DFT results

Q: What does one-shot HSE06 on r²SCAN+rVV10 orbitals and geometries give for an unsupported (210) nanosheet comprising 3 cationic layers of antipolar Pbca-ZrO₂ (indexing cell: 10.1 × 5.3 × 5.1 Å, adsorbates: none) (remark: not checked against measurements; it may have no barrier to the lower form; only metastable; the k-mesh can miss a band edge)?
A: The ionization energy of the surface with the higher vacuum level is 6.44 eV, the lower of the two faces' vacuum levels minus the valence band edge energy is 6.19 eV, the E_vac − E_CBM at the surface with the higher vacuum level is 1.78 eV, the electron affinity of the surface with the lower vacuum level is 1.52 eV and the computed VBM–CBM gap (counting any surface states) is 4.67 eV.

Task: estimate the HSE06 on r²SCAN+rVV10 geometries result for a freestanding Hf₀.₅Zr₀.₅O₂ membrane with (112) faces and 8 cation layers, derived from the tetragonal P42/nmc polymorph (indexed on a 3.6 × 3.6 × 5.2 Å cell, Hf and Zr in alternate planes, in-plane lattice relaxed, with areas as cut, bare) (remark: not checked against measurements; the film left that phase as it relaxed, and what it became depends on the search; the k-mesh can miss a band edge).
Answer: IP (average of both sides) 6.62 eV, mean electron affinity of the two faces 1.46 eV and computed VBM–CBM gap (counting any surface states) 5.15 eV

Task: estimate the r²SCAN+rVV10 result for an unsupported (100) nanosheet comprising 6 cationic layers of antipolar Pbca-HfO₂ (orientation given for a 10.0 × 5.2 × 5.0 Å bulk cell, each surface carrying 3 adsorbed H₂O per 26 Å²) (remark: not checked against measurements; some molecules are loosely bound and turn easily; sensitive to the arrangement of H; the k-mesh can miss a band edge).
Answer: IP (average of both sides) 7.86 eV, mean electron affinity of the two faces 2.86 eV and computed VBM–CBM gap (counting any surface states) 4.99 eV

Q: What does one-shot HSE06 on r²SCAN+rVV10 orbitals and geometries give for the 8-cation-layer α-Al₂O₃(01-12) slab (corundum, R-3c) in vacuum (hkl for a 4.8 × 4.8 × 13.0 Å cell, ε_biax = -2%, bare) (remark: this method missed its lab check; the k-mesh can miss a band edge)?
A: The ionization energy (IE) from the bulk VBM to the mean vacuum level of the two faces is 8.09 eV.

Task: estimate the one-shot HSE06 on r²SCAN+rVV10 orbitals and geometries result for a free-standing (-111) slab of monoclinic (P21/c) HfO₂ with 6 cation layers (bare, doped with 1 Ti for Hf per 44 Å² cell, dopants in the outermost cation layer) (remark: not checked against measurements; the k-mesh can miss a band edge).
Answer: IP (surface near the dopants) 7.75 eV, ionization energy at the surface far from the dopants 7.60 eV, electron affinity χ on the dopant side 2.67 eV, depth of the conduction band minimum below the vacuum level of the far face 2.51 eV and computed VBM–CBM gap (counting any surface states) 5.09 eV

Task: estimate the HSE06 on r²SCAN+rVV10 geometries result for a free-standing (110) film of 12 cation layers cut from zinc blende (F-43m) AlN (indexing cell: 4.4 × 4.4 × 4.4 Å, adsorbates: none) (remark: this method missed its lab check; the k-mesh can miss a band edge).
Answer: ionization energy (IE) from the bulk VBM to the mean vacuum level of the two faces 6.89 eV

Task: estimate the HSE06 on r²SCAN+rVV10 geometries result for the 3-cation-layer unsupported (100) slab of anatase TiO₂ (space group I41/amd) (no adsorbates) (remark: not checked against measurements; it may have no barrier to the lower form; only metastable; the k-mesh can miss a band edge).
Answer: IP (average of both sides) 7.97 eV, mean electron affinity of the two faces 4.12 eV and computed VBM–CBM gap (counting any surface states) 3.85 eV

Q: What does r²SCAN+rVV10 give for a free-standing β-Ga₂O₃ (001) slab (C2/m phase) with 6 cation layers (indexed on a 12.2 × 3.0 × 5.8 Å cell, 2×1 cell, with 1 × (O replaced by 2 Cl) on each face per 37 Å² cell) (remark: the same calculation in HSE06 missed its lab check; the k-mesh can miss a band edge)?
A: The ionization energy (IE) from the bulk VBM to the mean vacuum level of the two faces is 7.89 eV.

Q: What does one-shot HSE06 on r²SCAN+rVV10 orbitals and geometries give for free-standing rs-MgO(210) (bulk space group Fm-3m, thickness of 16 cation layers) (no adsorbates) (remark: not checked against measurements; the k-mesh can miss a band edge)?
A: The IP (average of both sides) is 6.40 eV, the mean electron affinity of the two faces is 1.64 eV and the computed VBM–CBM gap (counting any surface states) is 4.77 eV.

Q: What does one-shot HSE06 on r²SCAN+rVV10 orbitals and geometries give for a free-standing (001) film of 6 cation layers cut from polar orthorhombic (Pca21) HfO2 (polar axis c, 1×2 cell, with 2 × (OH⁻ added on the positive face and H⁺ added on the negative face), doped with 1 Be for Hf and 1 O vacancy per 52 Å² cell, dopants in the outermost cation layer at the polarization's negative face) (remark: not checked against measurements; includes a lasting rearrangement of the host; sensitive to the arrangement of H; the k-mesh can miss a band edge)?
A: The ionization potential of the positively poled surface is 7.59 eV, the VBM depth below the vacuum level of the negative polar face is 6.87 eV, the electron affinity χ of the positively poled surface is 2.09 eV, the electron affinity χ of the negatively poled surface is 1.37 eV and the computed VBM–CBM gap (counting any surface states) is 5.50 eV.